Computed values

1. trigonal BaCaSb4O12 in P-31m, (0001) in-plane biaxial strain of +1.6%: PBEsol E(ε) − E(0) 6.128 meV per atom, mean in-plane stress (negative in compression) 4.303 GPa